Within DD-PBE0, the fluorine-on-oxygen substitutional defect in amorphous indium-gallium-zinc oxide (In:Ga:Zn molar ratio of 2:1:1) (site: O, original bond lengths: O–Zn 1.99 and 2.02 Å, O–In 2.15 and 2.17 Å) (remark: a learned potential made the glass; not checked against measurements; one site in one model) is found to have an incorporation energy of ½F₂ into the O vacancy (initial charge 0, final charge +1, Fermi energy at the CBM, negative if exothermic) of -4.37 eV and an incorporation energy of ½F₂ into the O vacancy (initial charge +2, final charge +1, Fermi energy at the CBM, negative if exothermic) of -5.70 eV.

N_O in amorphous In-Ga oxide (In:Ga = 1:2) (site: O, original bond lengths: O–Ga 1.89 and 2.10 Å, O–In 2.21 and 2.24 Å) was studied in DD-PBE0 (remark: a learned potential made the glass; not checked against measurements, and a related check on crystals missed; one site in one model), where its incorporation energy of ½N₂ into the O vacancy (initial charge 0, final charge -1, Fermi energy at the CBM, negative if exothermic) equals -0.68 eV and its incorporation energy of ½N₂ into the O vacancy (initial charge +2, final charge -1, Fermi energy at the CBM, negative if exothermic) equals -1.21 eV.

Within DFT-r2SCAN, the nitrogen-on-oxygen substitutional defect in amorphous indium-gallium-zinc oxide (In:Ga:Zn molar ratio of 3:2:1) (threefold O site in the pristine host, with Zn at 2.01 Å and In at 2.04 and 2.10 Å) (remark: a learned potential made the glass; not checked against measurements, and a related check on crystals missed; one site in one model) is found to have an incorporation energy of ½N₂ into the O vacancy (initial charge 0, final charge -1, Fermi energy at the CBM, negative if exothermic) of 1.09 eV and an incorporation energy of ½N₂ into the O vacancy (initial charge +2, final charge -1, Fermi energy at the CBM, negative if exothermic) of 1.51 eV.

Within DFT-HSE06, the chlorine-on-oxygen substitutional defect in amorphous indium-gallium-zinc oxide (In:Ga:Zn molar ratio of 2:1:2) (oxygen site, original nearest neighbors: Ga 1.80 Å, Zn 1.96 Å, In 2.10 Å) (remark: a learned potential made the glass; not checked against measurements; one site in one model) is found to have an incorporation energy of ½Cl₂ into the O vacancy (initial charge 0, final charge +1, Fermi energy at the CBM, negative if exothermic) of -1.29 eV and an incorporation energy of ½Cl₂ into the O vacancy (initial charge +2, final charge +1, Fermi energy at the CBM, negative if exothermic) of -1.76 eV.

nitrogen substituting for oxygen in amorphous InGaZnO₄ generated with a cooling rate of 270 K/ps (O site originally coordinated by Ga (1.84 Å), two Zn (2.05 and 2.18 Å) and In (2.14 Å)) was studied in DD-PBE0 (remark: a learned potential made the glass; not checked against measurements, and a related check on crystals missed; one site in one model), where its incorporation energy of ½N₂ into the O vacancy (initial charge 0, final charge -1, Fermi energy at the CBM, negative if exothermic) equals -0.64 eV and its incorporation energy of ½N₂ into the O vacancy (initial charge +2, final charge -1, Fermi energy at the CBM, negative if exothermic) equals -2.61 eV.

N_O in amorphous Ga-Zn oxide (Ga:Zn = 5:1) (site: O, original bond lengths: O–Ga 1.90 and 1.92 Å, O–Zn 2.01 and 2.12 Å) was studied in DFT-HSE06 (remark: a learned potential made the glass; not checked against measurements, and a related check on crystals missed; one site in one model), where its incorporation energy of ½N₂ into the O vacancy (initial charge 0, final charge -1, Fermi energy at the CBM, negative if exothermic) equals -0.74 eV and its incorporation energy of ½N₂ into the O vacancy (initial charge +2, final charge -1, Fermi energy at the CBM, negative if exothermic) equals -2.43 eV.

N_O in amorphous In-Zn oxide (In:Zn = 5:1) (mean of the values at the individual sites) was studied in DFT-HSE06 (remark: a learned potential made the glass; not checked against measurements, and a related check on crystals missed; the sites that gave a value needn't be typical), where its incorporation energy of ½N₂ into the O vacancy (initial charge +2, final charge -1, Fermi energy at the CBM, negative if exothermic) equals 2.18 eV and its incorporation energy of ½N₂ into the O vacancy (initial charge 0, final charge -1, Fermi energy at the CBM, negative if exothermic) equals 1.27 eV.

the chlorine-on-oxygen substitutional defect in amorphous indium-gallium-zinc oxide (In:Ga:Zn molar ratio of 1:1:2) (O site originally coordinated by three Zn (1.93, 2.01, 2.11 Å) and one In (2.08 Å)) was studied in HSE06 (relaxed in HSE06) (remark: a learned potential made the glass; not checked against measurements; one site in one model), where its incorporation energy of ½Cl₂ into the O vacancy (initial charge 0, final charge +1, Fermi energy at the CBM, negative if exothermic) equals -1.32 eV and its incorporation energy of ½Cl₂ into the O vacancy (initial charge +2, final charge +1, Fermi energy at the CBM, negative if exothermic) equals -2.19 eV.

Within DFT-HSE06, N_O in amorphous In-Ga oxide (In:Ga = 1:1) (3-fold O site, pre-defect distances 1.84/1.84 Å to Ga and 2.18 Å to In) (remark: a learned potential made the glass; not checked against measurements, and a related check on crystals missed; one site in one model) is found to have an incorporation energy of ½N₂ into the O vacancy (initial charge 0, final charge -1, Fermi energy at the CBM, negative if exothermic) of 0.17 eV and an incorporation energy of ½N₂ into the O vacancy (initial charge +2, final charge -1, Fermi energy at the CBM, negative if exothermic) of 0.45 eV.

N on O's site in amorphous In-Ga oxide (In:Ga = 1:5) (at an O site originally bonded to Ga at 1.87 Å, Ga at 1.94 Å, In at 2.16 Å) was studied in DFT-HSE06 (remark: a learned potential made the glass; not checked against measurements, and a related check on crystals missed; one site in one model), where its incorporation energy of ½N₂ into the O vacancy (initial charge 0, final charge -1, Fermi energy at the CBM, negative if exothermic) equals -1.04 eV and its incorporation energy of ½N₂ into the O vacancy (initial charge +2, final charge -1, Fermi energy at the CBM, negative if exothermic) equals -1.94 eV.

Within DFT-r2SCAN, N on O's site in amorphous Ga-Zn oxide (Ga:Zn = 1:1) (at an O site originally bonded to Ga at 1.80 Å, Ga at 1.83 Å, Zn at 1.95 Å) (remark: a learned potential made the glass; not checked against measurements, and a related check on crystals missed; one site in one model) is found to have an incorporation energy of ½N₂ into the O vacancy (initial charge 0, final charge -1, Fermi energy at the CBM, negative if exothermic) of 0.42 eV and an incorporation energy of ½N₂ into the O vacancy (initial charge +2, final charge -1, Fermi energy at the CBM, negative if exothermic) of -0.43 eV.

the chlorine-on-oxygen substitutional defect in amorphous indium-gallium-zinc oxide (In:Ga:Zn molar ratio of 10:1:1) (3-fold O site, pre-defect distances 1.86/1.87 Å to Ga and 1.97 Å to Zn) was studied in HSE06 (relaxed in HSE06) (remark: a learned potential made the glass; not checked against measurements; one site in one model; includes a lasting rearrangement of the glass), where its incorporation energy of ½Cl₂ into the O vacancy (initial charge 0, final charge +1, Fermi energy at the CBM, negative if exothermic) equals -2.92 eV and its incorporation energy of ½Cl₂ into the O vacancy (initial charge +2, final charge +1, Fermi energy at the CBM, negative if exothermic) equals -1.11 eV.

Within DFT-r2SCAN, the chlorine-on-oxygen substitutional defect in amorphous indium-gallium-zinc oxide (In:Ga:Zn molar ratio of 4:2:3) (at the oxygen site whose three bonds to indium measured 2.07, 2.10 and 2.17 Å before defect formation) (remark: a learned potential made the glass; not checked against measurements; one site in one model) is found to have an incorporation energy of ½Cl₂ into the O vacancy (initial charge 0, final charge +1, Fermi energy at the CBM, negative if exothermic) of -2.21 eV and an incorporation energy of ½Cl₂ into the O vacancy (initial charge +2, final charge +1, Fermi energy at the CBM, negative if exothermic) of -1.64 eV.

Within HSE06 (relaxed in HSE06), Cl_O in amorphous In-Ga oxide (In:Ga = 3:1) (site: O, original bond lengths: O–Ga 1.84 and 1.98 Å, O–In 2.24 and 2.43 Å) (remark: a learned potential made the glass; not checked against measurements; one site in one model; includes a lasting rearrangement of the glass) is found to have an incorporation energy of ½Cl₂ into the O vacancy (initial charge +2, final charge +1, Fermi energy at the CBM, negative if exothermic) of -0.91 eV.

the nitrogen-on-oxygen substitutional defect in amorphous indium-gallium-zinc oxide (In:Ga:Zn molar ratio of 1:4:1) (3-fold O site, pre-defect distances 1.87/2.10 Å to Ga and 2.18 Å to In) was studied in HSE06 (relaxed in HSE06) (remark: a learned potential made the glass; not checked against measurements, and a related check on crystals missed; one site in one model), where its incorporation energy of ½N₂ into the O vacancy (initial charge 0, final charge -1, Fermi energy at the CBM, negative if exothermic) equals 0.26 eV and its incorporation energy of ½N₂ into the O vacancy (initial charge +2, final charge -1, Fermi energy at the CBM, negative if exothermic) equals 0.75 eV.

the fluorine-on-oxygen substitutional defect in amorphous indium-gallium-zinc oxide (In:Ga:Zn molar ratio of 4:1:1) (O site originally coordinated by Ga (1.98 Å) and three In (2.11, 2.23 and 2.43 Å)) was studied in DFT-r2SCAN (remark: a learned potential made the glass; not checked against measurements; one site in one model), where its incorporation energy of ½F₂ into the O vacancy (initial charge +2, final charge +1, Fermi energy at the CBM, negative if exothermic) equals -4.30 eV.

Within DD-PBE0, F on O's site in amorphous In-Ga-Zn oxide (In:Ga:Zn = 3:1:2) (at an O site originally bonded to In at 2.10 Å, In at 2.18 Å, In at 2.21 Å, In at 2.27 Å) (remark: a learned potential made the glass; not checked against measurements; one site in one model) is found to have an incorporation energy of ½F₂ into the O vacancy (initial charge 0, final charge +1, Fermi energy at the CBM, negative if exothermic) of -4.60 eV and an incorporation energy of ½F₂ into the O vacancy (initial charge +2, final charge +1, Fermi energy at the CBM, negative if exothermic) of -4.89 eV.

Within DD-PBE0, the fluorine-on-oxygen substitutional defect in amorphous indium-gallium-zinc oxide (In:Ga:Zn molar ratio of 2:1:3) (mean of the values at the individual sites) (remark: a learned potential made the glass; not checked against measurements) is found to have an incorporation energy of ½F₂ into the O vacancy (initial charge 0, final charge +1, Fermi energy at the CBM, negative if exothermic) of -4.14 eV.

Within HISS, N_O in amorphous In-Zn oxide (In:Zn = 2:1) (at the oxygen site whose three bonds to indium measured 2.05, 2.11 and 2.13 Å before defect formation) (remark: a learned potential made the glass; not checked against measurements, and a related check on crystals missed; one site in one model) is found to have an incorporation energy of ½N₂ into the O vacancy (initial charge 0, final charge -1, Fermi energy at the CBM, negative if exothermic) of 0.25 eV and an incorporation energy of ½N₂ into the O vacancy (initial charge +2, final charge -1, Fermi energy at the CBM, negative if exothermic) of 0.25 eV.

N_O in amorphous Ga-Zn oxide (Ga:Zn = 1:2) (O site originally coordinated by Ga (1.87 Å) and three Zn (1.99, 2.20 and 2.21 Å)) was studied in DD-PBE0 (remark: a learned potential made the glass; not checked against measurements, and a related check on crystals missed; one site in one model), where its incorporation energy of ½N₂ into the O vacancy (initial charge 0, final charge -1, Fermi energy at the CBM, negative if exothermic) equals -0.75 eV and its incorporation energy of ½N₂ into the O vacancy (initial charge +2, final charge -1, Fermi energy at the CBM, negative if exothermic) equals -3.02 eV.

Within DFT-HSE06, F on O's site in amorphous In-Ga oxide (In:Ga = 2:1) (at an O site originally bonded to Ga at 1.92 Å, Ga at 1.93 Å, In at 2.12 Å, In at 2.17 Å) (remark: a learned potential made the glass; not checked against measurements; one site in one model) is found to have an incorporation energy of ½F₂ into the O vacancy (initial charge 0, final charge +1, Fermi energy at the CBM, negative if exothermic) of -4.83 eV and an incorporation energy of ½F₂ into the O vacancy (initial charge +2, final charge +1, Fermi energy at the CBM, negative if exothermic) of -4.33 eV.

Within DFT-r2SCAN, F on O's site in amorphous In-Ga-Zn oxide (In:Ga:Zn = 1:3:6) (at an O site originally bonded to In at 2.12 Å, Zn at 2.15 Å, In at 2.29 Å, In at 2.41 Å) (remark: a learned potential made the glass; not checked against measurements; one site in one model) is found to have an incorporation energy of ½F₂ into the O vacancy (initial charge 0, final charge +1, Fermi energy at the CBM, negative if exothermic) of -4.77 eV and an incorporation energy of ½F₂ into the O vacancy (initial charge +2, final charge +1, Fermi energy at the CBM, negative if exothermic) of -4.35 eV.

substitutional F at the O site in amorphous Ga₂O₃ (at the oxygen site whose three bonds to gallium measured 1.82, 1.84 and 1.89 Å before defect formation) was studied in DFT-r2SCAN (remark: a learned potential made the glass; not checked against measurements; one site in one model), where its incorporation energy of ½F₂ into the O vacancy (initial charge 0, final charge +1, Fermi energy at the CBM, negative if exothermic) equals -3.80 eV and its incorporation energy of ½F₂ into the O vacancy (initial charge +2, final charge +1, Fermi energy at the CBM, negative if exothermic) equals -4.65 eV.

Within DFT-r2SCAN, the fluorine-on-oxygen substitutional defect in amorphous indium-gallium-zinc oxide (In:Ga:Zn molar ratio of 1:3:2) (mean of the values at the individual sites) (remark: a learned potential made the glass; not checked against measurements) is found to have an incorporation energy of ½F₂ into the O vacancy (initial charge 0, final charge +1, Fermi energy at the CBM, negative if exothermic) of -4.33 eV and an incorporation energy of ½F₂ into the O vacancy (initial charge +2, final charge +1, Fermi energy at the CBM, negative if exothermic) of -4.51 eV.

N_O in amorphous Ga-Zn oxide (Ga:Zn = 1:5) (O site originally coordinated by Ga (1.82 Å) and three Zn (1.96, 2.02 and 2.38 Å)) was studied in DFT-HSE06 (remark: a learned potential made the glass; not checked against measurements, and a related check on crystals missed; one site in one model), where its incorporation energy of ½N₂ into the O vacancy (initial charge 0, final charge -1, Fermi energy at the CBM, negative if exothermic) equals 0.08 eV and its incorporation energy of ½N₂ into the O vacancy (initial charge +2, final charge -1, Fermi energy at the CBM, negative if exothermic) equals -1.41 eV.

F_O in amorphous Ga-Zn oxide (Ga:Zn = 2:1) (3-fold O site, pre-defect distances 1.82/1.84 Å to Ga and 1.95 Å to Zn) was studied in DD-PBE0 (remark: a learned potential made the glass; not checked against measurements; one site in one model; includes a lasting rearrangement of the glass), where its incorporation energy of ½F₂ into the O vacancy (initial charge 0, final charge +1, Fermi energy at the CBM, negative if exothermic) equals -3.62 eV and its incorporation energy of ½F₂ into the O vacancy (initial charge +2, final charge +1, Fermi energy at the CBM, negative if exothermic) equals -5.80 eV.

Within HSE06 (relaxed in HSE06), the fluorine-on-oxygen substitutional defect in amorphous indium-gallium-zinc oxide (In:Ga:Zn molar ratio of 3:1:1) (O site, defect-free cell: d(O–Ga) = 1.86 Å, d(O–Zn) = 2.06 Å, d(O–In) = 2.34, 2.48 Å) (remark: a learned potential made the glass; not checked against measurements; one site in one model) is found to have an incorporation energy of ½F₂ into the O vacancy (initial charge 0, final charge +1, Fermi energy at the CBM, negative if exothermic) of -5.03 eV and an incorporation energy of ½F₂ into the O vacancy (initial charge +2, final charge +1, Fermi energy at the CBM, negative if exothermic) of -3.36 eV.

Within DFT-HSE06, substitutional Cl at the O site in amorphous In₂O₃ (at the oxygen site whose three bonds to indium measured 2.09, 2.14 and 2.17 Å before defect formation) (remark: a learned potential made the glass; not checked against measurements; one site in one model) is found to have an incorporation energy of ½Cl₂ into the O vacancy (initial charge +2, final charge +1, Fermi energy at the CBM, negative if exothermic) of -0.72 eV.

Cl_O in amorphous In-Zn oxide (In:Zn = 1:2) (site: O, original bond lengths: O–Zn 2.02 and 2.04 Å, O–In 2.09 and 2.16 Å) was studied in HSE06 (relaxed in HSE06) (remark: a learned potential made the glass; not checked against measurements; one site in one model), where its incorporation energy of ½Cl₂ into the O vacancy (initial charge 0, final charge +1, Fermi energy at the CBM, negative if exothermic) equals -1.64 eV and its incorporation energy of ½Cl₂ into the O vacancy (initial charge +2, final charge +1, Fermi energy at the CBM, negative if exothermic) equals -1.20 eV.

Within DD-PBE0, F on O's site in amorphous In-Zn oxide (In:Zn = 1:1) (at an O site originally bonded to Zn at 1.93 Å, Zn at 1.95 Å, In at 2.05 Å, Zn at 2.18 Å) (remark: a learned potential made the glass; not checked against measurements; one site in one model) is found to have an incorporation energy of ½F₂ into the O vacancy (initial charge 0, final charge +1, Fermi energy at the CBM, negative if exothermic) of -3.85 eV and an incorporation energy of ½F₂ into the O vacancy (initial charge +2, final charge +1, Fermi energy at the CBM, negative if exothermic) of -4.02 eV.

the fluorine-on-oxygen substitutional defect in amorphous indium-gallium-zinc oxide (In:Ga:Zn molar ratio of 1:1:4) (mean of the values at the individual sites) was studied in HISS (remark: a learned potential made the glass; not checked against measurements; the sites that gave a value needn't be typical), where its incorporation energy of ½F₂ into the O vacancy (initial charge 0, final charge +1, Fermi energy at the CBM, negative if exothermic) equals -4.43 eV and its incorporation energy of ½F₂ into the O vacancy (initial charge +2, final charge +1, Fermi energy at the CBM, negative if exothermic) equals -5.47 eV.

Within HSE06 (relaxed in HSE06), the fluorine-on-oxygen substitutional defect in amorphous indium-gallium-zinc oxide (In:Ga:Zn molar ratio of 5:1:3) (mean of the values at the individual sites) (remark: a learned potential made the glass; not checked against measurements; the sites that gave a value needn't be typical) is found to have an incorporation energy of ½F₂ into the O vacancy (initial charge 0, final charge +1, Fermi energy at the CBM, negative if exothermic) of -4.64 eV and an incorporation energy of ½F₂ into the O vacancy (initial charge +2, final charge +1, Fermi energy at the CBM, negative if exothermic) of -4.13 eV.